DFT results

Crystal; Space group; Case; Theory; Strain normal to the (0001) plane [%]
Al2Ca3Te6; #146; (0001) in-plane biaxial strain of -2%; PBEsol; 0.913
ZrTe2 (zirconium ditelluride); #166; (0001) in-plane biaxial strain of -0.5%; r2SCAN+D3(BJ); 0.226
AlGaN2; #160; (0001) in-plane biaxial strain of -1%; r²SCAN; 0.385
Ni3Si3Ti2Zr; #156; (0001) in-plane biaxial strain of +3%; r²SCAN; -1.858
BaMgPH; P63mc; -1% biaxial strain in the (0001) plane; r²SCAN; 0.667
Cd5Hg3S8; #156; (0001) in-plane biaxial strain of -3%; HSE06; 2.687
B2PSb; #160; (0001) in-plane biaxial strain of +1.5%; r²SCAN; -0.342
low-pressure magnesium boron nitride; -; (0001) in-plane biaxial strain of +0.75%; HSE06; -0.353
beta-silicon nitride; -; (0001) in-plane biaxial strain of +1%; r²SCAN; -0.374
Ge4Se4SnTe; #160; (0001) in-plane biaxial strain of -1.5%; r²SCAN; 3.200
In2GaAlO6; P-6m2; +2.4% biaxial strain in the (0001) plane; r²SCAN; -2.220
InGaAl2N4; R3m; -2.4% biaxial strain in the (0001) plane; r²SCAN; 1.055
AlB2GaN4; #160; (0001) in-plane biaxial strain of -0.5%; r²SCAN; 0.151
CuS7SnY3; #173; (0001) in-plane biaxial strain of +1%; r²SCAN; -1.209
Al2BP3; #156; (0001) in-plane biaxial strain of -1.5%; r²SCAN; 0.639
In2Al5As6Sb; R3m; -2.25% biaxial strain in the (0001) plane; r²SCAN; 1.244
PPdY; #194; (0001) in-plane biaxial strain of +1%; r²SCAN; -1.052
Ga3InSe2Te2; #160; (0001) in-plane biaxial strain of +0.5%; r2SCAN+D3(BJ); -0.357
HfSeH2; R3m; -2.25% biaxial strain in the (0001) plane; HSE06; 0.713
S5SeZr3; #146; (0001) in-plane biaxial strain of +0.5%; HSE06+D3; -0.196
Ba2CdO6Te; #148; (0001) in-plane biaxial strain of +3.6%; r²SCAN; -2.626
Nb2Cr3Mo; R-3m; +0.5% biaxial strain in the (0001) plane; r²SCAN; -0.600
MgSe2; #166; (0001) in-plane biaxial strain of +3.6%; HSE06; -1.388
AgLiNaSb; #186; (0001) in-plane biaxial strain of -1%; r²SCAN; 0.316
Pt4S3Se5; P3m1; +1% biaxial strain in the (0001) plane; r2SCAN+D3(BJ); -2.228
C4HfSiTi2; #156; (0001) in-plane biaxial strain of -0.8%; r²SCAN; 0.842
Mg2SeTe; #156; (0001) in-plane biaxial strain of -1%; r²SCAN; 0.842
YAl2 (yttrium dialuminide); #191; (0001) in-plane biaxial strain of -2%; r²SCAN; 1.994
In5PSb4; R3m; +1.5% biaxial strain in the (0001) plane; r²SCAN; -0.869
CoNiO2; #166; (0001) in-plane biaxial strain of +2.4%; r²SCAN; -1.143
GaAl3P2Bi2; R3m; -0.75% biaxial strain in the (0001) plane; r²SCAN; 0.330
Ir4P4STe3; #146; (0001) in-plane biaxial strain of -1.5%; HSE06; 1.081